DFT results

CuK2N6O12Pb (No. 69) by DFT (r2SCAN) → vibrational free energy (50 K) 81 meV/atom, vibrational free energy (100 K) 77 meV/atom, vibrational free energy (200 K) 61 meV/atom, vibrational free energy (298 K) 37 meV/atom, vibrational free energy (600 K) -71 meV/atom, vibrational free energy (1000 K) -266 meV/atom
Y3Ni2Ge3 (Cmcm) by DFT (r2SCAN) → resistivity at 300 K (a) 30 μΩ cm, resistivity at 300 K (b) 56 μΩ cm, resistivity at 300 K (c) 72 μΩ cm
MgMn2O8P2 (No. 2) by r2SCAN+U → rms displacement along one axis at 298 K (Mg) 0.098 Å, rms displacement along one axis at 298 K (Mn) 0.088 Å, rms displacement along one axis at 298 K (P) 0.073 Å, rms displacement along one axis at 298 K (O) 0.093 Å
NiS14Si2Y6 (No. 143) by r2SCAN and PBEsol+U → strongest infrared line 290 cm-1, strongest infrared line's intensity 1910 km/mol, total infrared intensity 11644 km/mol, highest polar longitudinal frequency 576 cm-1
CsSmTe3Zn (No. 63), at 300 K by r2SCAN+rVV10 → median speed (heat carriers along the best direction) 1.2 km/s, median lifetime (heat carriers along the best direction) 11 ps
CaWF6 (R-3) by r2SCAN+U and HSE06 → electronic permittivity 2.06, ionic permittivity 3.01, refractive index 1.43, birefringence 0.014, reflectance below the gap 0.032, electronic polarisability 8.23 Å³ per formula unit
VWMo6 (P4/mmm) by PBEsol+SOC → plasma energy (a) 6.8 eV, plasma energy (c) 6.6 eV
Cs2O2Se2U (No. 12) by r2SCAN+rVV10 → mean phonon frequency (Cs) 63 cm-1, mean phonon frequency (U) 131 cm-1, mean phonon frequency (O) 395 cm-1, mean phonon frequency (Se) 119 cm-1
BBaBiO4 (No. 62), n-type carriers by r2SCAN+SOC → highest power factor over relaxation time (300 K) 15 ×10¹⁰ W/(m K² s), highest power factor over relaxation time (600 K) 33 ×10¹⁰ W/(m K² s), highest power factor over relaxation time (900 K) 43 ×10¹⁰ W/(m K² s)
AgAuIn2O4 (No. 187) by r2SCAN+SOC (remark: The undoped crystal's own electrons and holes change the coefficient by 10 μV/K or more up to 10²⁰ per cm³ at 300 K, up to 10²¹ at 600 K and up to 10²¹ at 900 K, and the second set's often at heavier doping and lower temperature too. Those values hang on the overlap, and on giving electrons and holes the same relaxation time. r2SCAN can close a real gap. HSE06 gives these bands a gap of 0.59 eV) → undoped conductivity over relaxation time (300 K) 6.4 ×10¹⁸ per Ω m s, undoped conductivity over relaxation time (600 K) 10 ×10¹⁸ per Ω m s, undoped conductivity over relaxation time (900 K) 15 ×10¹⁸ per Ω m s
CuMnSe4SnZn (No. 82), at 300 K by r2SCAN+rVV10 → lattice thermal conductivity 1.2 W/(m K), isotopically pure lattice thermal conductivity 1.2 W/(m K), lattice thermal conductivity in 100 nm grains 0.99 W/(m K), lattice thermal diffusivity 0.74 mm²/s, isochoric heat capacity 1.62 MJ/(m³ K), heat capacity weighted anharmonic linewidth percent of frequency 3.6
O6Se2Sn (No. 205) by DFT (r2SCAN) → energy above hull 0.0 meV/atom, cohesive energy 3.96 eV/atom, density 4.45 g/cm³, formation energy with spin-orbit coupling -1.134 eV/atom; vs measured: density = 4.534 g/cm³ (α, cubic, single crystal, calculated from X-ray cell)
MgNi2AsO6 (P1), at 600 K by r2SCAN+U → cubic forces at classical thermal displacements percent of harmonic 19, four phonon percent of heat carrying phonons scattering 6, tunnelling percent of conductivity 8
Cl2Tl (No. 88), hole-type charge carriers by HSE06+SOC (remark: The holes are so heavy that they may hop rather than move in bands, which the calculation assumes) → Seebeck coefficient at 300 K (doping 1e+18 per cm³) 735 μV/K, Seebeck coefficient at 300 K (doping 1e+19 per cm³) 537 μV/K, Seebeck coefficient at 300 K (doping 1e+20 per cm³) 338 μV/K, Seebeck coefficient at 300 K (doping 1e+21 per cm³) 138 μV/K
Ga2Al4O9 (P-3c1) by DFT (r2SCAN) (remark: without LO-TO splitting) → top optical phonon 819 cm-1
PtGaTaO6 (P42nm) by DFT (r2SCAN) → mean longitudinal polar phonon 69 meV